Calculated properties

Compound  Space group  Functional  Remark  Total magnetic moment per atom [μ_B/atom]
tetragonal Sc2Zn3  I4/mmm, tetragonal  r2SCAN  -  0.00
rhombohedral LiNiSn2  R3m, rhombohedral  r2SCAN  -  0.00
MoSi2-type TaNi2  -  r2SCAN  -  0.00
zinc silicate phase IV  -  r2SCAN  -  0.00
monoclinic Li4MnFe3O8  C2/m, monoclinic  r²SCAN+U  -  0.00
Ti2ZnGe3  Amm2  PBEsol  -  0.00
orthorhombic SrPb2O3  Pnma, orthorhombic  HSE06+D3  -  0.00
monoclinic BaBi2O4  C2/m, monoclinic  HSE06+D3  -  0.00
orthorhombic Sr5Nb2O10  Cmc21, orthorhombic  r²SCANh  -  0.00
orthorhombic Tm3Pt  Pnma, orthorhombic  r2SCAN  4f moments left out; the magnetic order is undecided  0.10
orthorhombic K3Pd2O4  Cmcm, orthorhombic  r2SCAN  the magnetic order is undecided  0.11
PaAs2  P4/nmm  rev-vdW-DF2  -  0.00
antifluorite rubidium sulphide  Fm-3m, cubic  r2SCAN  -  0.00
monoclinic Ti2Mo2C3  C2/m, monoclinic  r2SCAN  -  0.00
cubic Ti3AlO  Pm-3m, cubic  r2SCAN  the magnetic order is undecided  0.28
orthorhombic Sc7Al3  Cmmm, orthorhombic  r2SCAN  the magnetic order is undecided  0.00
monoclinic Sc2NiGe  P21/m, monoclinic  PBEsol  -  0.00
Mn5Si3-type pentatantalum trisilicide  -  r2SCAN  -  0.00
cubic lanthanum(III) oxide  Ia-3, cubic  r²SCAN+rVV10  -  0.00
Mn7F16  C2/m  r2SCAN  the magnetic order is undecided  1.00
monoclinic KSc(SO4)2  C2/m, monoclinic  r²SCAN+rVV10  -  0.00
RbLuCdTe3  Cmcm  r²SCAN+rVV10  -  0.00
tetragonal LaZnSbO  P4/nmm, tetragonal  r2SCAN  -  0.00
A15 Nb3Ga  -  r2SCAN  -  0.00